Simulation summary

ωB97M-V predicts that the gas-phase reaction SiClI3 → SiClI + I2 (remark: this method missed its lab check on main-group barriers; spin-contaminated) has a ΔH‡(298 K), single step of 305.1 kJ mol⁻¹ and a single-step activation entropy at 298 K and 1 bar of 19 J/(mol K).

RPBE//rev-vdW-DF2 gives SiCl2CH3(ads) on Ru(0001) (remark: the same calculation in rev-vdW-DF2 missed its lab check) a formation energy referenced to gas-phase CH4, SiH4, HCl and H2 of -2.02 eV.